Simulation summary

## Bi3AsS3 (space group P21/m)
PET-MAD-S 1.6 (machine-learned potential) results
ΔH_f: -0.28 eV/atom

## C8H4Cr2S8P2 (space group Cmce, no. 64)
rVV10 results
ΔH_f: 0.33 eV/atom

## AsSbTe3 (space group P1, no. 1)
r2SCAN results
ΔH_f: -0.03 eV/atom

## NaAgO2 (space group Pmmm)
PBEsol+D3(BJ) results
remark: doubtful: it includes the strain energy of another functional's geometry
ΔH_f: -0.68 eV/atom